Computed values

SnCl3F + HF → SnCl2F2 + HCl (gas-phase protonolysis) was studied in PW6B95-D3(BJ)//ωB97X-D3(BJ), where its ΔH of reaction at 298 K equals 33.3 kJ mol⁻¹.
Within r2SCAN+rVV10, the H interstitial near the amorphous HfO2/monolayer WS2 interface (on the a-HfO2 side, 6.0 Å from interface 1, bonds: 1 O at charge +1, 2 Hf at charge -1) (remark: one site in one model; not converged with the cell's size; its depth differs with its charge; the same calculation in HSE06 missed its lab check) is found to have an effective electron correlation energy, U_eff, of the defect in charge state 0 of -2.97 eV.
Within LDA, Co at the Σ19 (331)[1-10] symmetric-tilt GB of fcc Cu (solute in place of Cu, solute density per area 0.9 nm⁻²) (remark: the solute's site lies off the boundary plane) is found to have a moment on the Co solute atom of 0.99 μ_B.
AlH(N(CH3)3) adsorbed on Al/Cu-terminated η2-CuAl(001) (axes b < c < a) was studied in RPBE//rev-vdW-DF2 (remark: the same calculation in rev-vdW-DF2 missed its lab check), where its formation energy w.r.t. Al(s) + CH4(g) + NH3(g) + H2(g) equals 2.66 eV.
Within r2SCAN, bismuth at the coincidence-lattice interface of molybdenum (110) with the nitrogen-terminated (111) face of TiN (substitutional at the Mo site under greatest compression, 0.98 nm² per solute, 14:13 supercell matching, rotation 0.8°, in-plane strain in TiN of 0.2% and -2.7%) (remark: not checked against measurements; an idealized interface, with no sites tried inside the TiN) is found to have an E_seg vs. substitutional solute in bulk Mo (E_seg < 0: segregation favored) of 1.87 eV.
An interstitial aluminum atom in HfB2 (hafnium diboride) (P6/mmm) was studied in optB86b-vdW on r2SCAN geometries (remark: not checked against measurements; may not be converged with the cell's size; it pushes an atom of B off its site), where its heat of solution of Al from bulk aluminum equals 9.01 eV.
Within r2SCAN, heavily doped SiGe (F-43m) with 3.12% substitution of Si by Mg ([Mg] = 7.3×10²⁰ cm⁻³) (ordered alloy, periodically repeated neutral dopants, lattice constants fixed at the undoped r2SCAN values, no SOC) (remark: not checked against measurements; the moment in the relaxation may come from a coarse k-mesh) is found to have a magnetic moment per impurity atom of 0.15 μ_B.
One impact of a neutral 75 eV Ar atom on clean W(110) surface (perpendicular incidence, nominal impact point 0.1 Å from the topmost W, incidence axis 0.10 Å from W in the top layer and 1.48 Å from W 2.1 Å below that layer, Ts = 0 K) was studied in r2SCAN molecular dynamics (remark: one trajectory, not a mean), where its residual kinetic energy of the retained atoms when the run ends at 703 fs equals 8.24 eV, its potential-energy increase ΔEp in the final frame, at 703 fs equals 10.72 eV and its dissipated energy E_diss from damping that mimics the surrounding solid (end of run, 703 fs) equals 21.92 eV.
a CuGaP2Se6 monolayer with the CuInP2S6 prototype structure (relaxed from polar initial geometry, dipole pointing upward) was studied in PBEsol (remark: not checked against measurements; another form is lower than the polar one), where its lattice constant equals 6.276 Å, its thickness from atomic positions (z_max − z_min) equals 3.39 Å, its 2D sheet polarization normal to the plane (positive toward the top) equals 2.94 pC/m and its electrostatic potential offset of the upper vacuum from the lower vacuum equals 0.332 V.
the H interstitial near the amorphous Al2O3/monolayer WSe2 interface (0.4 Å into the monolayer WSe2 from interface 2, bonded to 1 O at charge +1, bonded to 2 Al at charge -1, Fermi level at the VBM of monolayer WSe2, against H2 molecules) was studied in HSE06+D3(BJ) (remark: one site in one model; its depth differs with its charge; not checked against measurements), where its E_f (q = +1) equals -0.66 eV and its E_f (q = -1) equals 1.93 eV.
The etch step (*NH)2(*O)SiF + HF(g) + NH3(g) → (*NH)(*O)SiF2···*NH2 + NH3(g) (HF adding across the Si-N back bond, with NH3 as the proton's relay; NH in place of two of the site's O neighbours) on hydroxylated α-cristobalite SiO2(101) surface with a single-silanol density of 4.9 OH/nm² (1.63 nm² supercell) was studied in r2SCAN+rVV10, where its ZPE(separated products) − ZPE(separated reactants) equals 0.16 eV.
CH3O adsorbed on Rh(211) precovered with hexafluoroacetylacetonate at 1.7 per nm² (1.78 nm² cell, hfac: hexafluoroacetylacetonate) was studied in RPBE//rev-vdW-DF2 (remark: the same calculation in rev-vdW-DF2 missed its lab check on clean surfaces; the layer has a lower arrangement that the search missed; the search may have missed a lower arrangement of the layer), where its ΔE_form with CH4, H2O and H2 gases as the energy reference equals 1.07 eV.
As substituting for Al near the interface of Al2O3 with the cation-terminated In0.5Ga0.5As(001) surface (5.8 Å into the amorphous Al2O3 from interface 1, the upper cation-terminated (001) face of In0.5Ga0.5As against Al2O3, at a site bonded to 5 O, Fermi level at the VBM of In0.5Ga0.5As, against grey As and fcc Al) was studied in HSE06 (remark: one site in one model; includes a wider rearrangement of the stack; not converged with the cell's size; a hybrid's energy for a metal is a doubtful reference; not checked against measurements), where its E_f (q = 0) equals 5.17 eV.
WZ AlN(0001) between (0001)-oriented ruthenium plates with no voltage across them (8 cation planes thick, hcp Ru strained to fit the film, abrupt single-domain model, with 1 N added for each outermost cation at its top interface, polarized toward the top interface) was studied in PBEsol on r2SCAN+rVV10 geometries (remark: not checked against measurements; sensitive to the k-mesh in the reference capacitor), where its top-interface n-type SBH change from its stoichiometric value equals 0.01 eV.
Within optB88-vdW//rev-vdW-DF2, Al(Me-AMD)(CH3)2 adsorbed on Al/Co-terminated CoAl(110) (Me-amd: N,N'-dimethylacetamidinate) (remark: the same calculation in rev-vdW-DF2 missed its lab check on binding energies; a bond is so stretched that an adsorbate may be little more than its pieces) is found to have a harmonic free energy of adsorption at 10 Pa and 300 °C of 0.02 eV and a harmonic free energy of adsorption at 10 Pa and 400 °C of 0.34 eV.
C on O's site in bixbyite In2O3 (Ia-3) was studied in DD-RSH-CAM (remark: this charge state isn't settled), where its nearest-neighbor C-O distance (charge state +6) equals 1.26 Å and its C dopant offset from the lattice site at q = +6 equals 1.59 Å.
The V_Nb–C complex in Nb2N (diniobium nitride) (P-31m) (carbon with 5 Nb and 2 N in its coordination shell) was studied in r2SCAN, where its minimum C-Nb distance equals 2.13 Å, its minimum C-N distance equals 2.65 Å and its off-center displacement of C from the vacancy at the nearest ideal Nb site equals 2.11 Å.
An interstitial titanium atom in GaAs (gallium arsenide) (M_tot = 2 μ_B at q = +2, M_tot = 3 μ_B at q = +1) was studied in HSE06 (remark: such values missed their lab check), where its Franck–Condon shift dFC in charge state +2, from the geometry of charge state +1 equals 0.11 eV, its mean number of phonons emitted (Huang–Rhys factor) on relaxing in charge state +2 from the charge +1 geometry equals 6.1, its energy of the effective phonon mode at charge +2, 1D configuration coordinate for the +2/+1 transition equals 17 meV, its Franck–Condon shift dFC in charge state +1, from the geometry of charge state +2 equals 0.11 eV, its mean number of phonons emitted (Huang–Rhys factor) on relaxing in charge state +1 from the charge +2 geometry equals 6.0 and its energy of the effective phonon mode at charge +1, 1D configuration coordinate for the +2/+1 transition equals 18 meV.
A surface Al atom (bonded to 5 O, and to Br of the adsorbate; 0.1 Å below the adsorbate-free surface's top heavy atom) beside reacted HBr (split into Br (on Al) and H (on O)) on bare α-Al2O3(1-102) (coverage 0.82 per nm²) was studied in PBEsol ΔSCF on r2SCAN+rVV10 geometries (remark: its lab check passed, but had no case like this; its calibration, in a metal, may not carry over; other products may be lower), where its Al 2p3/2 core-level binding energy (CLBE, from the surface's pre-adsorption vacuum level, aligned to one measured peak) equals 78.99 eV.
Within optB88-vdW//rev-vdW-DF2, SiH4(ads) → SiH3(ads) + H(ads) on CoSi2(111) (Si termination, Cl precoverage 9.9 nm⁻²) (supercell area of 1.12 nm²) (remark: the same calculation in rev-vdW-DF2 missed its lab check on clean surfaces' barriers; the layer has a lower arrangement that the search missed; the surface itself rearranges; the layer rearranges into a higher form than its reference, and a lower one may exist; may include a further rebuilding of the surface) is found to have an Ea,app (from the gas-phase reactant) of 0.94 eV.
chd adsorbed on Ru(0001) precovered with 1.9 (Cp) per nm² (1.59 nm² cell, chd: 1,3-cyclohexadiene) was studied in optB88-vdW//rev-vdW-DF2 (remark: the same calculation in rev-vdW-DF2 missed its lab check on clean surfaces; the clean surface's cell may differ in width), where its E_ads − E_ads(clean surface), positive if weaker equals 0.37 eV.
Within optB88-vdW//rev-vdW-DF2, Al/Cu-terminated θ-CuAl2(101) with adsorbed cyclo[CH2CHCHCH2CHCHCHCH] (remark: the same calculation in rev-vdW-DF2 missed its lab check on binding energies; the surface itself rearranges) is found to have a harmonic free energy of adsorption at 10 Pa and 200 °C of 0.37 eV, a harmonic free energy of adsorption at 10 Pa and 300 °C of 0.66 eV and a harmonic free energy of adsorption at 10 Pa and 400 °C of 0.96 eV.
An O atom (bonded to O, and to Si of the surface; O-O 1.51 Å, O-surface Si 1.76 Å) of intact adsorbed O2 on Si0.5Ge0.5(100)-(2×1) with the dangling bond of every dimer atom saturated by one Cl (0.82 nm⁻² coverage) was studied in HSE06 ΔSCF on r2SCAN+rVV10 geometries (remark: one random arrangement of the alloy; at best metastable, as a reacted form is lower; a bond of the surface opens; less sure, as electrons probably drifted into a level that the hole pulls down), where its O 1s core-level binding energy (CLBE, from the surface's pre-adsorption vacuum level, aligned to one measured peak) equals 537.23 eV.
Within HSE06, a Si vacancy defect near the (001) Si/Al2O3 interface (8.6 Å into the Si from interface 2, the lower (001) face of Si against Al2O3, at a site bonded to 4 Si, Fermi level at the VBM of Si, against Si) (remark: one site in one model; not checked against measurements) is found to have an E_f (q = +1) of 4.07 eV and an E_f (q = -1) of 4.93 eV.
Within r2SCAN, Zn/O co-doped AlN (4.17% Zn on metal sites, 4.17% O on anion sites) constrained to the flat-layered hexagonal geometry (zero stress, one Al46Zn2N46O2 special quasirandom structure (SQS)) (remark: not checked against measurements) is found to have a relative energy with respect to the wurtzite phase of 230.7 meV per formula unit.
The vacancy-hydrogen pair (V_P–H_i) in GaP (gallium phosphide) (defect charge of +2) was studied in r2SCAN, where its Bader charge of one Ga atom 2.0 Å from the defect center equals 0.83 e, its ⟨q_Bader⟩ over 3 Ga atoms at 2.9 Å from the defect centre equals 0.75 e, its ⟨q_Bader⟩ over 3 P atoms at 3.6 Å from the defect centre equals -0.79 e, its ⟨q_Bader⟩ over 5 P atoms at 3.9 Å from the defect centre equals -0.78 e and its ⟨q_Bader⟩ over 3 P atoms at 4.1 Å from the defect centre equals -0.78 e.
Within HSE06 on r2SCAN geometries, an O atom (bonded to 4 Zn; 2.97 Å from the defect) at an O vacancy (charge +2; the missing O was bonded to 4 Zn; nearest metals Zn at 1.9 Å, Zn at 2.2 Å, Zn at 2.5 Å, Zn at 2.5 Å and Zn at 3.3 Å) in amorphous In-Zn-O with In:Zn = 1:5 (remark: such values missed their lab check; a learned potential made the glass) is found to have a ¹⁷O NMR quadrupolar coupling parameter C_Q of -2.30 MHz.
Within r2SCAN+rVV10, the etch step (*N)2Si(OH)2 + H2O(g) + NH3(g) → (*N)Si(OH)3 + *NH + NH3(g) (H2O breaking the Si-N back bond, with NH3 as the proton's relay; once the site has reacted with 1 H2O; the site also has a dative bond to *NH2) on β-Si3N4(0001) passivated by 6.0 NH2 and 6.0 NH per nm² (1.50 nm² supercell) is found to have a zero-point-energy correction to the reactant co-adsorption energy before reaction of 0.18 eV.
Within HSE06//r2SCAN+rVV10, the reaction N(surface) + 3 HF(g) → 3 F(surface) + NH3(g) on formerly bare GaN(10-10) after exchanging 4.1 N per nm² for F at 3 F per N (0.99 nm² supercell) (remark: not checked against measurements) is found to have a coverage-averaged reaction energy, 0 → this coverage of -3.18 eV and a coverage-averaged reaction energy, 3.0 nm⁻² → this coverage of -2.74 eV.
Cu on Al's site in luzonite Ga3AlAs4 (P-43m) (an ordered alloy, with the pure elements as reservoirs) was studied in HSE06 (remark: not checked against measurements), where its E_form (EF at midgap) equals 1.99 eV, its preferred defect charge q with the electron chemical potential at mid-gap equals -2 e, its defect formation energy ΔHD,q (q = 0, EF = EV) equals 2.67 eV, its defect formation energy ΔHD,q (q = -1, EF = EV) equals 2.94 eV and its defect formation energy ΔHD,q (q = -2, EF = EV) equals 3.66 eV.
an N vacancy with added H near the HfO2/GaN(0001) interface (1.5 Å into the GaN from its (0001) gallium-face interface with HfO2 (interface 1)) was studied in r2SCAN (remark: one site in one model; shallow levels aren't counted; the passivant doesn't stay bonded at the defect; includes a wider rearrangement of the stack; its depth differs with its charge), where its most stable defect charge state with the Fermi energy at the valence-band maximum of GaN equals 4 e and its q(EF = E_CBM), GaN equals 0.00 e.
A Ga atom (bonded to 4 O; 3.89 Å from the defect) at an O vacancy (charge 0; the missing O was bonded to 3 Ga; nearest metals Ga at 1.6 Å, Ga at 2.5 Å, Zn at 2.6 Å, Ga at 2.6 Å and Ga at 3.3 Å) in a-In–Ga–Zn–O with cation ratio In:Ga:Zn = 1:3:2 was studied in HSE06 on r2SCAN geometries (remark: such values missed their lab check; a learned potential made the glass), where its ⁷¹Ga quadrupole coupling constant (C_Q) equals 17.6 MHz.